Computed values

InAl₄SbP₄ (space group Cm) by r2SCAN+SOC -> heat of formation -0.55 eV/atom
antiperovskite Ca₃SnO (space group Pm3̄m), -4.5% [111] uniaxial strain, lateral dimensions fixed by rev-vdW-DF2 (remark: without LO-TO splitting) -> ω_max(Γ) 359 cm⁻¹